Computed values

A neutral Al vacancy (12-fold site) in Ti2CoAl2 (I4mm) (25-atom cell) was studied in PBEsol, where its density of states within about 0.4 eV of the Fermi energy equals 0.938 states/eV per atom.